DFT results

When Ti4SnN2 (Cmcm, #63) is calculated with DFT (r2SCAN), the mean atomic volume is 13 Å³ per atom.

When AlW5 (C2/m, #12) is calculated with DFT-PBEsol, the elastic Debye temperature θD is 366.1 K.

When SrNiO3 (Pm-3m) is calculated with DFT (r2SCAN), the mean atomic volume is 11 Å³ per atom.

When AuCd4 (I4/m, #87) (with the lattice vectors of AuAg4) is calculated with DFT (r2SCAN), the calculated bandgap is 0.0 eV.

We ran r2SCAN+D3(BJ) on RuO4 (C2/c, #15) (at a pressure of 1 GPa) and found that its CBM effective mass is 2.40 m₀.

We ran DFT (r2SCAN) on ZnVPO6 (Cm, #8) (remark: doubtful) and found that its CBM effective mass is 2.32 m₀.

We ran hybrid DFT (HSE06) on Ga4Bi2SeS (I-4m2, #119) and found that its calculated bandgap is 0.0 eV.

We ran optB88-vdW on AuH (P63mc) and found that its lowest zone-center optical phonon frequency (negative if imaginary) is -32.83 1/cm.

When HfSnS4 (P-3m1, #164) is calculated with rVV10, the mean atomic volume is 23 Å³ per atom.

We ran DFT (r2SCAN) on Au3Ge (Imm2, #44) and found that its bulk modulus K is 94 GPa.

When CuPbH6 (R-3m, #166) is calculated with vdW-DF-cx, the D(E) averaged from about 0.2 eV below to about 0.2 eV above EF is 0.170 states/eV per atom.

When Sn3CdS2Se2 (R-3m) is calculated with B3LYP, the calculated Eg^dir is 0.799 eV.